[GGA-PBEsol] PtGe₂(010) surface (space group Pnnm), film thickness 6.2 Å: electron work function = 4.7 eV
[r2SCAN+SOC] HfZr₂N₃(101̄0) surface (space group P3̄m1), film thickness 11.1 Å: electron work function = 3.8 eV
[LDA] TiNbMo2 (space group Imm2), (010) surface, 6.6 Å film: electron work function = 4.4 eV
[GGA-PBEsol] WNbO₄(010) surface (space group Cmmm), film thickness 10.6 Å: electron work function = 4.6 eV
[GGA-PBE] ZrGe(001) surface (space group Fm3̄m), film thickness 10.8 Å: electron work function = 4.3 eV
[GGA-PBE] L10 FePt(110) surface (space group P4/mmm), film thickness 7.6 Å: electron work function = 5.0 eV
[GGA-PBE] PbSi₂Ge₃(010) surface (space group Imm2), film thickness 18.3 Å: electron work function = 4.4 eV
[r2SCAN+D3(BJ)] NbWS3Se (space group Cm), sheet, 2 layers (remark: doubtful): electron work function = 5.8 eV
[GGA-PBE] Ta2AsP (space group Imm2), (010) surface, 8.6 Å film: electron work function = 4.7 eV
[WC] Ag, (0001)-oriented film, roughly 7 Å in thickness, outermost Ag sites occupied by In: electron work function = 3.8 eV
[revPBE] tetragonal Heusler FeRh₂Sb(100) surface, film thickness 8.1 Å: electron work function = 4.3 eV
[r²SCAN] TaNi₂, (110)-oriented film, roughly 11 Å in thickness, outermost Ni sites occupied by Ti: electron work function = 4.5 eV